We ran r2SCAN ΔSCF on r2SCAN+rVV10 geometries on a C atom (in C6H17N2OZr; bonded to 3 H and N; one of 2 alike) of the adsorbed product of the step O-Zr(NEtMe)3* + H2O → O-Zr(NEtMe)2(OH)* + HNEtMe (earlier: Zr(NEtMe)4 binds at O-H and loses NEtMe as HNEtMe) on hydroxylated (-111) surface of monoclinic ZrO2 with 4.5 bridging OH groups per nm² (surface coverage 0.75 nm⁻²) (remark: not checked against measurements; the product may have lower forms) and found that its core-level C 1s binding-energy shift (relative to C bonded to 3 H and N in gaseous Zr(NEtMe)4, a mean over 4 such atoms) is -0.61 eV, its initial-state part of the C 1s shift (relative to C bonded to 3 H and N in gaseous Zr(NEtMe)4, a mean over 4 such atoms) is 0.43 eV and its final-state (screening) part of the C 1s shift (relative to C bonded to 3 H and N in gaseous Zr(NEtMe)4, a mean over 4 such atoms) is -1.04 eV.

We ran r2SCAN on HSE06 geometries on a Ni interstitial in corundum (Al2O3) (charge +2, spin 1, about S6 symmetry, nucleus: Ni with 6 O at 1.97 Å and 2 Al at 2.24 Å, part of the defect and with the most spin) (remark: not checked against measurements) and found that its quadrupole coupling eQVzz/h of ⁶¹Ni is 1.71 MHz.

When Al(CH3)Cl2 on η2-CuAl(001), Al/Cu termination, axes chosen so that b < c < a is calculated with RPBE//rev-vdW-DF2 (remark: the same calculation in rev-vdW-DF2 missed its lab check), the adsorption energy (negative if bound) is -1.25 eV and the formation energy (against Al(s), CH4(g), HCl(g) and H2(g)) is -2.68 eV.

When the Te PKA in Sb2Te3 (tetradymite structure, 3 bonded Sb neighbours, 140-atom simulation cell, 0 K, lattice from r2SCAN+rVV10, PKA velocity along [-1 0.34 0.66 -0.45], misaligned 100° from the nearest bond direction, straight-line closest approach 1.7 Å to the Te atom 3.5 Å downstream) is calculated with r2SCAN molecular dynamics, the farthest excursion of the struck atom (after a recoil of 17.2 eV) is 3.88 Å, the farthest excursion of the struck atom (after a recoil of 20.6 eV) is 3.90 Å, the farthest excursion of the struck atom (after a recoil of 22.6 eV) is 4.54 Å and the farthest excursion of the struck atom (after a recoil of 24.8 eV) is 5.79 Å.

When atomic Rh adsorbed on Al/Rh-terminated RhAl(110) precovered with 4.0 Al(CH3) per nm² (1.01 nm² cell) is calculated with RPBE//rev-vdW-DF2 (remark: the same calculation in rev-vdW-DF2 missed its lab check on clean surfaces), the formation energy (against Rh(s)) is -0.62 eV and the change in adsorption energy from the clean surface (positive if weaker) is -1.38 eV.

When interstitial chlorine atom at the 1/2⟨110⟩ edge dislocation in Ag [Fm-3m] (slip vector 1/2⟨110⟩ on (111), line sense along ⟨112⟩, one defect per 9.9 Å of dislocation length) is calculated with DFT (PBEsol), the distance from Cl to its nearest atom (at the core) is 2.50 Å, the Löwdin charge of Cl (at the core) is -0.43 e, the distance of its best site from the core's centre is 1.4 Å and the excess Voronoi volume of its best site in the clean core is 2.8 %.

We ran RPBE on r2SCAN+rVV10 geometries on a shorted FeCAP made of (001)-oriented Pca21 ZrO2 and W(110) electrodes (8 cation planes thick, bcc W strained to fit the film, abrupt single-domain model, polarization counted from cubic fluorite, with 1/2 H added for each outermost cation at its top interface, polarized toward the top interface) (remark: not checked against measurements) and found that its out-of-plane electric field in the film (negative if it opposes the polarization) is 0.9 MV/cm.

When an O atom (bonded to 2 In and 2 Zn; 2.38 Å from the defect) at interstitial H (charge -1; as H on metal; nearest metals Zn at 1.7 Å, Zn at 1.8 Å, Zn at 2.4 Å, Zn at 3.0 Å and Zn at 3.3 Å) in amorphous In-Zn-O with In:Zn = 1:3 is calculated with HSE06 on r2SCAN geometries (remark: such values missed their lab check; a learned potential made the glass; it may ionize in a larger cell; usually not the lowest form at this charge), the quadrupole coupling C_Q of ¹⁷O is 3.28 MHz.

When IM2 in H3PO4-assisted H2O cleavage of the Si–N bond of the SiCN model cluster SiF3–NHCH3 in water (3 further explicit waters, etchant at 1 mol/L, associative path; at this point: adduct) is calculated with ωB97M-V/SMD//B3LYP-D4, the Si-N Wiberg bond order (bond to the leaving group) is 0.47, the intrinsic atomic orbital charge on the central Si is 2.02 e, the intrinsic atomic orbital charge on the leaving N is -0.64 e and the Si-O Wiberg bond order (new bond) is 0.64.

We ran PBEsol on HSE06 geometries on Ni on Si's site in 3C-SiC [F-43m] (3C polytype, charge +1, spin 1/2, about C3v symmetry, nucleus: Si with 4 C at 1.87 to 1.91 Å, 3.08 Å from the atom with the most spin, mean of 6 alike) (remark: the isotropic part lacks core polarization) and found that its isotropic ²⁹Si hyperfine coupling a is -1.00 MHz and its axial ²⁹Si hyperfine coupling b (A∥ = a + 2b) is 0.07 MHz.

We ran ωB97M-V/SMD//B3LYP-D4 on Si(SiH3)3-Cl + OH⁻ (Si-Cl cleavage in water, cluster model of halogen-etched Si) (1 further explicit water, etchant at 1 mol/L, direct path with no adduct) (remark: this method missed its lab check; the change with temperature is unreliable; rough, as its top isn't a saddle; with so few waters the barrier may be far off) and found that its Gibbs energy barrier at 80 °C (largest rise from the reactants or any minimum reached first) is 36.5 kJ/mol and its log10 of the Eyring rate per bond in s⁻¹ (80 °C, 1 mol/L of etchant) is 7.5.

When near-interface N_O in an a-Al2O3/a-InGa3Zn2O8 stack (distance to interface 1 = 5.2 Å, in a-Al2O3, Al coordination number 4) is calculated with hybrid DFT (HSE06) (remark: one site in one model; a metastable level; includes a wider rearrangement of the stack; this method missed its lab check; includes rebonding), the vertical level above valence band of amorphous InGa3Zn2O8 (charge +3 to +2) is 3.64 eV, the relaxation energy after the vertical transition (charge +3 to +2) is 1.76 eV and the mass-weighted displacement ΔQ between the charge states (+3/+2) is 11.4 amu^½ Å.

When Ni diffusion via vacancies in niobium carbide NbC [Fm-3m] (substitutional on the Nb site, paired with V_Nb) is calculated with PBEsol on r2SCAN geometries, the magnetic moment of Ni (in the lowest state) is 0 μB.

We ran hybrid DFT (HSE06) on C on O's site next to Y on Hf's site in HfO2 [Pca21] (charge 0, spin 1/2, on the O site with 4 Hf at a mean 2.18 Å, about C1 symmetry, nucleus: O with 3 Hf at 2.04 to 2.14 Å, 2.68 Å from the atom with the most spin) (remark: the electron may be partly the host's own) and found that its net p spin on the atom (in its PAW sphere) is 0.025 electrons.

When the reaction GaCl(g) + NH2* → NH(GaHCl)* (insertion in a surface bond) at a surface Al atom on (0001) surface of AlN, hydrogen-terminated away from the reaction site (0.75 ML H coverage, H on an adjacent Al, 1.00 nm² surface cell) is calculated with transition-state theory on HSE06-D3(BJ)//r2SCAN+rVV10 (remark: not checked against measurements; a lower path may exist; the surface rearranged as it relaxed), the log10 of the rate of crossing the barrier in s⁻¹ (from the gas at 1 Torr, per free site, 1100 °C) is 1.4, the log10 of the rate of crossing the barrier in s⁻¹ (from the gas at 1 Torr, per free site, 1350 °C) is 1.5, the log10 of the rate of crossing the barrier in s⁻¹ (from the gas at 1 Torr, per free site, 1600 °C) is 1.7, the log10 of the rate constant of crossing the barrier in s⁻¹ (from the adsorbed state, 1100 °C) is 3.7, the log10 of the rate constant of crossing the barrier in s⁻¹ (from the adsorbed state, 1350 °C) is 5.1 and the log10 of the rate constant of crossing the barrier in s⁻¹ (from the adsorbed state, 1600 °C) is 6.2.

We ran r2SCAN+rVV10 on a ferroelectric Pca2_1 Hf0.5Zr0.5O2(001) film sandwiched between Zr-terminated ZrB2(0001) electrodes under short-circuit conditions (8 cation planes thick, ordered alloy, AlB2-type ZrB2 strained to fit the film, abrupt single-domain model, polarization counted from cubic fluorite, polarized from bottom to top, with one O moved from the film's outermost layer into the electrode at the top interface, one per 79 Å², neutral cell) (remark: not checked against measurements; the moved atom left the layer that it was put in; the film became distorted at an interface) and found that its distance from the emptied site to the nearest Zr (after relaxation) is 2.00 Å, its distance from the emptied site to the nearest O (after relaxation) is 2.46 Å, its distance from the emptied site to the nearest Hf (after relaxation) is 1.90 Å, its distance from the moved O to the nearest Zr (after relaxation) is 2.02 Å and its distance from the moved O to the nearest O (after relaxation) is 2.60 Å.

When a Bi-for-Ta substitution in tantalum nitride Ta2N [P-31m] is calculated with optB86b-vdW on r2SCAN geometries (remark: not checked against measurements), the solution energy (against bulk Bi and bulk Ta) is 5.32 eV.

We ran r2SCAN on PBEsol geometries on randomly placed Ir atoms on W sites in W [Im-3m] (12.0 per 100 lattice sites) and found that its rough share of the projected density of states at the Fermi level (on W) is 81 % and its rough share of the projected density of states at the Fermi level (on Ir) is 19 %.

We ran ωB97M-V//r2SCAN+rVV10 on the ligand transfer F* + Al(CH3)3 → CH3* + AlF(CH3)2, which hands CH3 to a top Hf atom (originally bonded to 6 F; already with 1 CH3 in place of as many F) on HfF4 (100) (surface area of 1.52 nm² per cell) (remark: not checked against measurements; the product has a lower form) and found that its reaction energy (from the separated reactants to the separated products) is 0.75 eV and its desorption energy of the gaseous product is 2.23 eV.

We ran rev-vdW-DF2 on the reaction Si3H8* + F* → SiH3SiH2SiH2* + HF* on Si-terminated hexagonal MoSi2(10-11) (remark: not checked against measurements; a bond is so stretched that an adsorbate may be little more than its pieces) and found that its reaction energy (each species adsorbed separately) is 0.21 eV.

When a C atom (in C4H12HfN2; bonded to 3 H and N; one of 4 alike) of the adsorbed product of the step Hf(NMe2)3* → Hf(NMe2)2* + NMe2* (earlier: Hf(NMe2)4 dissociates at its bond to NMe2) on pristine am-InGaZnO4 surface (surface coverage 0.86 nm⁻²) is calculated with HSE06 ΔSCF on r2SCAN+rVV10 geometries (remark: its lab check passed, but had no case like this; one small patch, and a learned potential made the glass; the product may have lower forms), the core-level C 1s binding energy (from the vacuum level of the adsorbate-free surface, calibrated to one measured line) is 291.15 eV.

We ran HSE06-D3(BJ)//r2SCAN+rVV10 on the etch step (*Sb)2(*SbF)GaF → the surface without it + GaF(g) (GaF leaving; once the site has reacted with 1 F2) on (110)-oriented GaSb with a clean surface (surface area of 1.58 nm² per cell) (remark: not checked against measurements; it's only for a move to another site; the saddle may be that of another motion) and found that its activation barrier is 1.93 eV, its reverse barrier (from the adsorbed products) is 0.94 eV and its overall barrier (largest rise from any state to a later one, desorption included) is 2.01 eV.

We ran r2SCAN ΔSCF on r2SCAN+rVV10 geometries on a surface Cu atom (bonded to 9 Cu, and to 2 C of the adsorbate; 0.2 Å above the adsorbate-free surface's top heavy atom) beside the adsorbed product of the step Et* → CH2=CH2* + H* (earlier: Et is adsorbed alone) on bare Cu(111) slab (surface coverage 1.14 nm⁻²) (remark: the product may have lower forms) and found that its core-level Cu 2p3/2 binding energy (from the Fermi level, calibrated to one measured line) is 933.00 eV, its core-level Cu 2p3/2 binding-energy shift (relative to the substrate's own line) is 0.19 eV, its initial-state part of the Cu 2p3/2 shift (relative to the substrate's own line) is 0.30 eV and its final-state (screening) part of the Cu 2p3/2 shift (relative to the substrate's own line) is -0.11 eV.

When an O atom (bonded to 3 Ga at 1.80 to 1.93 Å) in amorphous Ga-Zn-O with Ga:Zn = 5:1 (undefected host, quenched structure no. 4) is calculated with LAK on r2SCAN geometries (remark: such values missed their lab check; a learned potential made the glass), the quadrupole coupling C_Q of ¹⁷O is 5.63 MHz.